Simulation summary

TbPtSb [F-43m] / r2SCAN / energy spacing of the two uppermost valence bands: 0.00 eV
RbBiMnTe₃ [P2₁/m, No. 11] / r2SCAN+rVV10 / me* (DOS): 0.97 m₀ / effective density of states for electrons at T = 300 K: 2.4e+19 cm^-3 / energy separation to the next conduction band of the same spin: 0.17 eV / effective hole mass: 1.2 m₀ / density of states effective mass of holes: 2.6 m₀ / valence band effective density of states Nv at 300 K: 1e+20 cm^-3